First-principles data

## adsorbate-free TiN(100), ordered monolayer of the phosphonic acid C8H19O3P (R-PO(OH)2 → RPO3H* + ½ H2, R = octyl), 3.74 molecules per nm², 1 per cell
r2SCAN+rVV10 on rev-vdW-DF2 geometries results
remark: this kind of calculation missed its lab check; such changes were mostly too negative
change in work function on coating: 0.53 eV

## methylated a-SiO2 slab modeling SiOCH, bearing 2.8 Si-CH3 groups and 1.4 OH groups per nm², bis(ethylcyclopentadienyl)ruthenium adsorbed on a full inhibitor layer of bis(dimethylamino)dimethylsilane (bound by SiMe2(NMe2)2 + H* → SiC4H12N* + C2H7N; 0.7 per nm²), 1.45 nm² cell
transition-state theory on r2SCAN+rVV10 results
remark: not checked against measurements; one patch of a glass that a learned potential made; the slab may have a lower form; with estimated vibrations
Arrhenius activation energy of molecular desorption (250 °C): 0.65 eV
log10 of the prefactor of molecular desorption in s⁻¹ (250 °C): 18.2
log10 of the rate constant of molecular desorption in s⁻¹ (150 °C): 10.5
log10 of the rate constant of molecular desorption in s⁻¹ (250 °C): 12.0
log10 of the rate constant of molecular desorption in s⁻¹ (350 °C): 13.0

## slab of Al0.25Ga0.75N with Si3N4-covered polar faces, mean line of the regular Al atoms inside the Al0.25Ga0.75N in a stack
r2SCAN ΔSCF on HSE06 geometries results
remark: one small model of the interface
core-level Al 2p binding energy (from the valence band maximum of Al0.25Ga0.75N, calibrated to one measured line): 71.99 eV

## third transition state in the aqueous cleavage of the Si-Si bond of Si(OH)3-SiH2OH (a cluster model of silicon) by HF2⁻, 3 further explicit waters, etchant at 1 mol/L, associative path; at this point: 2 H transfers
B3LYP-D4/C-PCM results
Si-Si distance (bond to the leaving group): 3.977 Å
magnitude of the imaginary frequency: 1048 cm-1

## bare Ru(0001), tetrakis(ethylmethylamido)hafnium adsorbed, 1.01 nm² cell
transition-state theory on optB88-vdW//r2SCAN+rVV10 results
remark: not checked against measurements; crowded by its periodic images
Arrhenius activation energy of molecular desorption (250 °C): 3.11 eV
log10 of the rate constant of molecular desorption in s⁻¹ (150 °C): -13.3
log10 of the rate constant of molecular desorption in s⁻¹ (250 °C): -6.2
log10 of the rate constant of molecular desorption in s⁻¹ (350 °C): -1.4
log10 of the rate constant of molecular desorption in s⁻¹ (450 °C): 2.1

## amorphous InGaZnO4 with a low mass density of 5.53 g cm⁻³, O atom (neighbours Ga at 1.81 Å (which has 5 O), Zn at 1.93 Å (4 O), Zn at 1.96 Å (4 O); 3.48 Å from the defect) at an O vacancy holding one H (charge +1; as H on metal; the missing O was bonded to 1 Ga and 3 Zn; nearest metals Ga at 1.9 Å, Zn at 2.1 Å, Zn at 2.7 Å, Zn at 3.3 Å and Zn at 3.4 Å)
r²SCAN results
remark: such values missed their lab check; a learned potential made the glass
quadrupole coupling C_Q of ¹⁷O: -3.52 MHz
field-gradient asymmetry η: 0.85

## silylation channel of the gas-phase SiH3I + SiH4 reaction leading to Si2H6 + HI
ωB97X-D3(BJ) results
activation entropy at 298 K and 1 bar (from separated reactants, singlet path): -122.1 J/(mol K)
zero-point contribution to the activation enthalpy (from separated reactants, singlet path): 0.2 kJ/mol

## bare a-HfO2, ligand transfer O* + SiF4 → O-SiF3* + F*, which hands F to a top Hf atom (originally bonded to 5 O), 1.19 nm² cell
r2SCAN+rVV10 results
remark: one patch of a glass that a learned potential made
length of the new F-Hf bond in the product: 1.91 Å
length of the new Si-O bond in the product: 1.60 Å

## MoSi2 (I4/mmm), (101) surface, outer planes as cut: Mo/Si/Si/Mo at depths of 0.0/1.0/2.0/3.0 Å, axes: 3.2 × 3.2 × 7.9 Å
rev-vdW-DF2 results
remark: not checked against measurements
surface energy (at mid-range chemical potentials): 3.9 J/m2
surface energy (Si-poor limit): 3.6 J/m2
surface energy (Si-rich limit): 4.2 J/m2

## amorphous Al2O3 with 7.2 OH per nm², reaction O-[C2H5]* + MoO2Cl2 → O-MoOCl2(O[C2H5])* at a full inhibitor layer of iodoethane (bound by EtI + H* → C2H5* + HI; 4.5 per nm²), less one molecule per cell,, 1.11 nm² cell, gas at 10 Pa
transition-state theory on HSE06-D3(BJ)//r2SCAN+rVV10 results
remark: not checked against measurements; one patch of a glass that a learned potential made; the slab has a lower form; with estimated vibrations
log10 of the rate constant of the reaction from the adsorbed state in s⁻¹ (400 °C): -8.7

## polar Pca2₁ ZrO2 with cation-site fractions of 3.12% Gd and 3.12% Ta, stress-free, one quasi-random Zr30GdTaO64 cell, uniform polarization reversal with the polar and spacer layers swapping roles
r²SCAN results
remark: the same calculation in r2SCAN+rVV10 missed its lab check; another path to the same state is lower; real films switch at far lower fields
intrinsic coercive field from the path's steepest slope (forward): 12.1 MV/cm
intrinsic coercive field from the path's steepest slope (backward): 11.8 MV/cm

## a single Rh adatom at an A step (with a square microfacet), with Ni in every second site of its edge, of Rh(111)
transition-state theory on RPBE with PBEsol's prefactor results
remark: the same calculation in r2SCAN+rVV10 missed its lab check on barriers; the slab's magnetism may be an artefact; the added element's arrangement is assumed
rate per path of descending the step by a hop (25 °C): 73 s⁻¹
rate per path of descending the step by a hop (100 °C): 9000 s⁻¹
rate per path of descending the step by a hop (250 °C): 2.2e+06 s⁻¹
rate per path of descending the step by a hop (400 °C): 4.6e+07 s⁻¹